DFT results

Calculations on hafnium-site cobalt in m-hafnium dioxide (charge +1, spin 1, about C1 symmetry, nucleus: O with 1 Co at 1.83 Å and 2 Hf at 2.11 to 2.16 Å, 1.83 Å from the atom with the most spin) with HSE (remark: a lower, rearranged state exists; the ground state is unsure) yield a principal ¹⁷O hyperfine value (smallest in size) of -4.44 MHz, a principal ¹⁷O hyperfine value (middle in size) of 9.39 MHz, a principal ¹⁷O hyperfine value (largest in size) of -21.6 MHz and a core-polarization part of the isotropic ¹⁷O hyperfine coupling of 1.81 MHz.
Calculations on Ga on Si's site next to P on Si's site in alpha-quartz SiO2 (P3221) (charge -1, spin 1/2, about C1 symmetry, nucleus: O with 2 Si at 1.62 Å, 4.13 Å from the atom with the most spin) with HSE (remark: this charge is never the stable one) yield a principal ¹⁷O hyperfine value (smallest in size) of -3.77 MHz, a principal ¹⁷O hyperfine value (middle in size) of -3.87 MHz, a principal ¹⁷O hyperfine value (largest in size) of -9.11 MHz and a core-polarization part of the isotropic ¹⁷O hyperfine coupling of 1.24 MHz.